amorphous InGaZnO_x (In/Ga/Zn molar ratio 1/2/1), O vacancy holding one H (charge 0; as H on metal; the missing O was bonded to 1 In, 1 Ga and 1 Zn; nearest metals Ga at 1.8 Å, In at 2.1 Å, Zn at 2.5 Å, Ga at 2.9 Å and Zn at 3.1 Å) / LAK on r²SCAN geometries (remark: not checked against measurements; a learned potential made the glass; it may ionize in a larger cell; this form is never the stable one in HSE06) / standard deviation of the whole ESR pattern from In, Ga and H hyperfine splittings 214.0 mT / standard deviation of the whole ESR pattern from In, Ga and H hyperfine splittings (without the nucleus that adds most) 54.4 mT / participation ratio of the spin (as a share of a cell of about 170 atoms) 0.055
W(NtBu)2(NMe2)2 adsorbed on bare cubic TaN(100), distorted, molecularly adsorbed at 0.65 per nm² / r²SCAN+rVV10 (remark: the thin slab distorts; the surface is metastable, as it has a lower form; at best metastable, as a reacted form is lower in r2SCAN+rVV10; a bond of the surface opens) / net Bader charge on the adsorbate -0.54 e / work function change on adsorption -0.51 eV
Si on Hf's site in a stack of monoclinic HfO2(010) between TiN(001) electrodes with 3.7 more O per nm², 3.6 Å from the electrode's outer plane at interface 1, in the monoclinic HfO2, at a site bonded to 6 O, 9.4×10¹³ per cm² / r²SCAN (remark: one site in one model) / number of Bader electrons that the electrode gains from the defect 0.09 / length of the Si atom's shortest bond, to O 1.61 Å / Bader charge of the Si atom 3.31 e
amorphous InGaZnO4 (a-InGaZnO4), In atom (bonded to 5 O; 3.62 Å from the defect) at interstitial H (charge +1; as a hydroxyl; nearest metals In at 2.5 Å, In at 2.7 Å, In at 2.7 Å, Ga at 2.7 Å and Ga at 2.8 Å) / r²SCAN (remark: not checked against measurements; a learned potential made the glass; without the cell's charged background, about 0.2 eV higher per unit of positive charge; with the core hole its sign may differ) / initial-state In 1s binding-energy shift (relative to its element's mean in the defect-free film) 0.16 eV / initial-state In 1s binding-energy shift (relative to the same atom without the defect) 0.21 eV
(100)-oriented θ-CuAl2 surface ending in a layer of Al and bearing a single Cl adatom in each cell, as-cut spacing of 1.09 Å from the top layer to the (Al) layer below, A = 115 Å² per surface cell / r²SCAN (remark: the bare face reconstructs in this cell) / mean Al-Cl bond length between added atoms and the substrate 2.14 Å
gaseous IrBr3, name: iridium tribromide / ωB97M-V//ωB97X-D3(BJ) / ground-state spin multiplicity 3
uncovered (110) face of tungsten, surface W atom (bonded to 10 W, and to Al of the adsorbate; level with the adsorbate-free surface's top heavy atom; one of 3 alike) beside reacted AlMe3 (split into CH3Al (on W) and 2 × CH3 (on W)), surface coverage 0.88 nm⁻² / r²SCAN on r²SCAN+rVV10 geometries (remark: other products may be lower) / Bader charge of W (ground state) -0.43 e / Bader charge of W (with the core hole, counting its charge) -1.06 e / range of the initial-state W 4f7/2 shifts over the like atoms (highest less lowest) 0.26 eV
Si dangling bond bonded to three C atoms near the interface between nitrided SiO2 and the polar faces of 4H-SiC, 0.7 Å into the 4H-SiC from interface 1, the Si face, (0001), of 4H-SiC against nitrided SiO2, total charge 0, reaction: Si• + HF → Si-F + H / LC-ωPBE (remark: one path at one site in one model; the products have a lower arrangement; not checked against measurements) / energy of the final state relative to the neutral dangling bond alone and HF in the gas 0.05 eV
Si(001) 2×1 surface with the first layer replaced by Ge, without co-adsorbates, reaction GeH2* → GeH* + H* (decomposition of an adsorbed fragment; the group's H moves to a surface Ge atom that is bonded to its site) bridging neighbouring atoms of two dimers in one row (Ge and Ge), 2.36 nm² simulation cell / r²SCAN+rVV10 (remark: the reference surface relaxed to a lower form) / length of the new H-Ge bond in the product 1.54 Å
OH-terminated α-cristobalite SiO2(101) bearing 4.9 single Si–OH groups per square nanometer, surface O atom (bonded to H and Si, and to Ta of the adsorbate; donating an H bond to O; level with the adsorbate-free surface's top heavy atom) beside intact adsorbed TaF5, surface coverage 0.61 nm⁻² / HSE06 ΔSCF on r²SCAN+rVV10 geometries (remark: its lab check passed, but had no case like this) / core-level O 1s binding energy (from the vacuum level of the adsorbate-free surface, calibrated to one measured line) 539.82 eV / core-level O 1s binding-energy shift (relative to the substrate's own line) 1.87 eV
amorphous InGaZnO_x (In/Ga/Zn molar ratio 5/1/6), Zn atom (bonded to 4 O; 3.64 Å from the defect) at interstitial H (charge -1; as H on metal; nearest metals Zn at 1.9 Å, In at 2.0 Å, In at 2.2 Å, Zn at 3.2 Å and Ga at 3.3 Å) / r²SCAN (remark: not checked against measurements; a learned potential made the glass; usually not the lowest form at this charge; without the cell's charged background, about 0.2 eV higher per unit of positive charge; with the core hole its sign may differ) / initial-state Zn 1s binding-energy shift (relative to its element's mean in the defect-free film) 0.21 eV / initial-state Zn 1s binding-energy shift (relative to the same atom without the defect) -0.10 eV
neutral Ti atom interacting with a neutral Mn atom in vacuum, lowest electronic state found, head-on collision, vs. center-of-mass energy / scalar-relativistic PBE0 (remark: not checked against measurements) / distance of closest approach (at 1 eV) 1.555 Å / distance of closest approach (at 3 eV) 1.415 Å / distance of closest approach (at 10 eV) 1.253 Å / distance of closest approach (at 30 eV) 1.087 Å / distance of closest approach (at 100 eV) 0.875 Å / distance of closest approach (at 300 eV) 0.688 Å
intermediate in the aqueous cleavage of the Si-H bond of SiH-H on an edge of a ten-atom cage cut from silicon and capped with H, as on a (100) face (a cluster model of silicon) by HF, 3 further explicit waters, etchant at 1 mol/L, associative path; at this point: adduct / ωB97M-V/SMD//B3LYP-D4 / Si-H Wiberg bond order (bond to the leaving group) 0.91 / intrinsic atomic orbital charge on the central Si 0.57 e / intrinsic atomic orbital charge on the leaving H -0.15 e / Si-F Wiberg bond order (new bond) 0.29
carbon-bridged OSG (SiCOH) with bridging CH2:O = 1:3 (model Si32C16O48H32), one Ne atom, bottleneck of one cell, ring = 7 Si + 7 O, d(bottleneck center–nearest atom) = 2.46 Å in the unperturbed host, guest–host d_min = 2.57 Å for Ne···O / rev-vdW-DF2 on r²SCAN+rVV10 geometries (remark: not checked against measurements; the glass is a bond-switching model) / barrier to permeation (highest point of the easiest path through the glass, relative to the free gas) 0.21 eV / barrier to diffusion (highest point of the easiest path through the glass, relative to the lowest site) 0.28 eV
bare β-Si3N4(0001), C atom (in C3H8Si; bonded to 2 H and Si, and to Si of the surface) of reacted SiMe3Cl (split into C3H8Si (on N and Si), H (on N) and Cl (on Si)), coverage 0.67 per nm² / HSE06 ΔSCF on r²SCAN+rVV10 geometries (remark: not checked against measurements; the surface is metastable, as it has a lower form; other products may be lower) / core-level C 1s binding-energy shift (relative to C bonded to 3 H and Si in gaseous SiMe3Cl) -1.32 eV
tetragonal P42/nmc HfO2, pinned to the (111) surface mesh of the polar phase at 0% biaxial strain, own lowest-energy film orientation / PBEsol (remark: the same calculation in r2SCAN+rVV10 missed its lab check) / energy relative to the polar Pca21 film 75.9 meV per formula unit